We ran r2SCAN meta-GGA on an ordered alloy formed by replacing 1 out of every 16 Mo atoms with Mg in molybdenum in Im-3m (uncharged Mo15Mg ordered cell, symmetry Pm-3m) (remark: good to about 1 Å³) and found that its (V_alloy − V_host) per Mg atom is 0.7 Å³.